DFT results

Cs2Cr2O7 (cesium chromium oxide) [C2/c]
functional: DFT-r2SCAN
Cr–O nearest-neighbor distance: 1.61 angstrom
Cs–O nearest-neighbor distance: 3.04 angstrom

La2Au3Ge (lanthanum gold germanide) [Fmmm]
functional: DFT-r2SCAN
Au–Ge nearest-neighbor distance: 2.57 angstrom
La–Au nearest-neighbor distance: 3.27 angstrom

Y6TeSe5 [C2/m]
functional: r²SCAN+rVV10
Y–Se nearest-neighbor distance: 2.77 angstrom
Y–Te nearest-neighbor distance: 3.05 angstrom

Sr-Pt-In compound Sr2Pt7In12 [P-6]
functional: DFT-r2SCAN
Pt–In nearest-neighbor distance: 2.70 angstrom
Sr–Pt nearest-neighbor distance: 3.43 angstrom
Sr–In nearest-neighbor distance: 3.45 angstrom

Zr-Nb-Rh compound Zr2Nb2Rh [I4/mmm]
functional: DFT-r2SCAN
dNN(Nb–Nb): 2.79 angstrom
Zr–Rh nearest-neighbor distance: 2.86 angstrom

V6CrSi (vanadium chromium silicide) [Amm2]
functional: DFT-r2SCAN
dNN(V–V): 2.51 angstrom
V–Cr nearest-neighbor distance: 2.52 angstrom
V–Si nearest-neighbor distance: 2.55 angstrom

TlZnI3 [P1]
functional: r²SCAN+rVV10
Zn–I nearest-neighbor distance: 2.55 angstrom
Tl–I nearest-neighbor distance: 3.47 angstrom

ditungsten trinitride [P3_1]
functional: DFT-r2SCAN
W–N nearest-neighbor distance: 1.97 angstrom

Rb3NbF7 (rubidium niobium fluoride) [Cm]
functional: DFT-r2SCAN
Nb–F nearest-neighbor distance: 2.03 angstrom
Rb–F nearest-neighbor distance: 2.72 angstrom

Ta4OTe9I4 [C2/c]
functional: r²SCAN+rVV10
Ta–O nearest-neighbor distance: 1.97 angstrom
dNN(Te–Te): 2.72 angstrom
Ta–I nearest-neighbor distance: 2.80 angstrom
O–Te nearest-neighbor distance: 2.83 angstrom

Ba4CmIr3O12 [C2/m]
functional: DFT-r2SCAN
Ir–O nearest-neighbor distance: 1.94 angstrom
shortest Cm–O bond length: 2.24 angstrom
Ba–O nearest-neighbor distance: 2.74 angstrom

CeZnPN [R-3m]
functional: DFT-r2SCAN
Ce–N nearest-neighbor distance: 2.27 angstrom
Zn–P nearest-neighbor distance: 2.38 angstrom

K3CeF8 (potassium cerium fluoride) [Pm-3m]
functional: DFT-r2SCAN
Ce–F nearest-neighbor distance: 2.27 angstrom
K–F nearest-neighbor distance: 2.69 angstrom

barium imide [Cmcm]
functional: DFT-r2SCAN
N–H nearest-neighbor distance: 1.04 angstrom
Ba–N nearest-neighbor distance: 2.54 angstrom

TlNb(PO4)2 [C2/m]
functional: DFT-r2SCAN
P–O nearest-neighbor distance: 1.48 angstrom
Nb–O nearest-neighbor distance: 1.94 angstrom
Tl–O nearest-neighbor distance: 2.97 angstrom

Y-Ni-Bi compound Y6NiBi2 [P-62m]
functional: r²SCAN+rVV10
Y–Ni nearest-neighbor distance: 2.84 angstrom
Y–Bi nearest-neighbor distance: 3.27 angstrom